DFT results

| Formula | Space group | System | Method | Remark | Formation energy with Fermi level at valence band top (charge +2) [eV] | Formation energy with Fermi level at valence band top (charge +1) [eV] | Formation energy with Fermi level at valence band top (charge 0) [eV] | Formation energy with Fermi level at valence band top (charge -1) [eV] | Formation energy with Fermi level in mid gap [eV] |
|---|---|---|---|---|---|---|---|---|---|
| MgZn7Se8 | #216 | Cr_Zn, an ordered alloy, on the 4b site with 4 Se neighbours at a mean 2.47 Å, in the growth that favours it most, with chemical potentials relative to the elements of 0 eV for Cr and -0.23 eV for Zn | r²SCAN with HSE06 band edges | not checked against measurements | -0.09 | 0.02 | 0.86 | 2.95 | 0.86 |